First-principles data

low-cristobalite SiO2(101) with 4.9 single silanol groups per square nanometre, reaction O-AlMeCl* + O3 → O-AlCl(CH2-OOOH)* (oxidant's insertion; following O-H* + AlMe2Cl → O-AlMeCl* + CH4; the grafted Al is bonded to one O and one OH of the surface), 1.63 nm² surface cell by transition-state theory on HSE06-D3(BJ)//r²SCAN+rVV10 (remark: not checked against measurements; one determinant describes ozone poorly; the saddle may be that of another motion) => log10 of the rate constant of crossing the barrier in s⁻¹ (from the adsorbed state, 300 °C) 7.6, log10 of the rate constant of crossing the barrier in s⁻¹ (from the adsorbed state, 400 °C) 8.3
TiN(100) clean surface, reaction B2H6 → H* + B2H5* (dissociative adsorption), 1.16 nm² surface cell by transition-state theory on r²SCAN+rVV10 (remark: this method missed its lab check on barriers; a lower path may exist) => log10 of the rate constant of crossing the barrier in s⁻¹ (from the adsorbed state, 300 °C) 0.5, log10 of the rate constant of crossing the barrier in s⁻¹ (from the adsorbed state, 400 °C) 2.4
otherwise clean InN(10-10), reaction OH* → O* + H* (decomposition of an adsorbed fragment; the group's H moves to a surface N atom that is three or more bonds from its site, and its O atom bonds to a surface In atom that is two bonds from its site) at two bonded surface atoms (In-OH and N-H), 1.61 nm² cell by transition-state theory on rev-vdW-DF2//r²SCAN+rVV10 (remark: r2SCAN+rVV10 missed its lab check on barriers) => log10 of the rate constant of crossing the barrier in s⁻¹ (400 °C) 6.0, log10 of the rate constant of crossing the barrier in s⁻¹ (550 °C) 7.1, log10 of the rate constant of crossing the barrier in s⁻¹ (700 °C) 7.8
AlAs (110) surface, otherwise clean, reaction In(CH3)2* → InCH3* + CH3* (decomposition of an adsorbed fragment; the group's CH3 moves to a surface Al atom that is three or more bonds from its site, and its In atom bonds to a surface As atom that is two bonds from its site) at two bonded surface atoms (Al-CH3 and As-In(CH3)2), 1.36 nm² surface cell by transition-state theory on r²SCAN+rVV10 (remark: this method missed its lab check on barriers) => log10 of the rate constant of crossing the barrier in s⁻¹ (400 °C) 10.8, log10 of the rate constant of crossing the barrier in s⁻¹ (550 °C) 11.0, log10 of the rate constant of crossing the barrier in s⁻¹ (700 °C) 11.2
hydroxylated monoclinic HfO2(001) surface bearing 7.6 bridging OH per nm², reaction O-H* + O-SiH3* → (O)2SiH2* + H2 (later ligand exchange; following O-H* + SiH3(NiPr2) → O-SiH3* + HNiPr2; the grafted Si is bonded to one O of the surface), 1.06 nm² supercell by transition-state theory on r²SCAN+rVV10 (remark: this method missed its lab check on barriers; may be largely strain) => log10 of the rate constant of crossing the barrier in s⁻¹ (100 °C) 2.0, log10 of the rate constant of crossing the barrier in s⁻¹ (200 °C) 4.0, log10 of the rate constant of crossing the barrier in s⁻¹ (300 °C) 5.4, log10 of the rate constant of crossing the barrier in s⁻¹ (400 °C) 6.3
β-Si3N4(0001) with 6.0 NH2 and 6.0 NH per nm², reaction N-AlEt2* + NH3 + NH3 → N-AlEt(NH2)* + C2H6 + NH3 (co-reactant's ligand exchange; following N-H* + AlEt3 → N-AlEt2* + C2H6; the grafted Al is bonded to one N and two NH2 of the surface), 1.50 nm² cell by transition-state theory on HSE06-D3(BJ)//r²SCAN+rVV10 (remark: r2SCAN+rVV10 missed its lab check on barriers; other bonds change too) => log10 of the rate constant of crossing the barrier in s⁻¹ (from the adsorbed state, 100 °C) -4.4, log10 of the rate constant of crossing the barrier in s⁻¹ (from the adsorbed state, 200 °C) -0.9, log10 of the rate constant of crossing the barrier in s⁻¹ (from the adsorbed state, 300 °C) 1.4, log10 of the rate constant of crossing the barrier in s⁻¹ (from the adsorbed state, 400 °C) 3.0
Ge(100)-(2×1):OH,H with one OH and one H per dimer and the OH groups aligned along one side of the row, reaction O-H* + ZnEt2 → O-ZnEt* + C2H6 (first ligand exchange), 1.28 nm² surface cell by transition-state theory on rev-vdW-DF2//r²SCAN+rVV10 (remark: r2SCAN+rVV10 missed its lab check on barriers) => log10 of the rate constant of crossing the barrier in s⁻¹ (from the adsorbed state, 100 °C) 3.5, log10 of the rate constant of crossing the barrier in s⁻¹ (from the adsorbed state, 200 °C) 5.3, log10 of the rate constant of crossing the barrier in s⁻¹ (from the adsorbed state, 300 °C) 6.5, log10 of the rate constant of crossing the barrier in s⁻¹ (from the adsorbed state, 400 °C) 7.3
otherwise clean InAs(110), reaction CH3* → CH2* + H* (decomposition of an adsorbed fragment; the group's H moves to a surface As atom that is bonded to its site, and its C atom bonds to a surface In atom that is two bonds from its site) at two bonded surface atoms (In-CH3 and As-H), 1.57 nm² cell by transition-state theory on HSE06-D3(BJ)//r²SCAN+rVV10 (remark: r2SCAN+rVV10 missed its lab check on barriers) => log10 of the rate constant of crossing the barrier in s⁻¹ (400 °C) -11.9, log10 of the rate constant of crossing the barrier in s⁻¹ (550 °C) -7.4, log10 of the rate constant of crossing the barrier in s⁻¹ (700 °C) -4.2